YSc2In2N5 (Imm2, no. 44) | DFT (PBEsol) (remark: doubtful: it includes the strain energy of another functional's geometry) | enthalpy of formation: -1.1 eV atom⁻¹
SnHfSiO6 (P2221, no. 17), P2221 chemical order, 100% hetero-pairs | MACE-MPA-0 (machine-learned potential) | enthalpy of formation: -2.6 eV atom⁻¹
GeSi4C7 (P-6) | MACE-MPA-0 (machine-learned potential) (remark: doubtful: it includes the strain energy of another functional's geometry) | enthalpy of formation: 0.5 eV atom⁻¹
HfSnSi4Ge6 (C222) | r2SCAN meta-GGA (remark: doubtful: it includes the strain energy of another functional's geometry) | enthalpy of formation: 0.2 eV atom⁻¹